First-principles data

rock salt lutetium nitride was studied in G₀W₀@r2SCAN, where its calculated minimum direct gap minus fundamental gap from G0W0, excluding exciton binding equals 0.72 eV.
K2Si5S11 [P1] was studied in G₀W₀@r2SCAN, where its calculated minimum direct gap minus fundamental gap from G0W0, excluding exciton binding equals 0.02 eV.
Within G₀W₀@r2SCAN, triclinic ScAl(SH)2S2 [#1] is found to have a calculated minimum direct gap minus fundamental gap from G0W0, excluding exciton binding of 0.10 eV.
Within G₀W₀@r2SCAN, orthorhombic MgPH2Br [#24] is found to have a calculated minimum direct gap minus fundamental gap from G0W0, excluding exciton binding of 0.03 eV.
SrBe2(PO4)2 [P21/c] was studied in G₀W₀@r2SCAN, where its calculated minimum direct gap minus fundamental gap from G0W0, excluding exciton binding equals 0.00 eV.
Within G₀W₀@r2SCAN, orthorhombic Li3TaS4 [#31] is found to have a calculated minimum direct gap minus fundamental gap from G0W0, excluding exciton binding of 0.07 eV.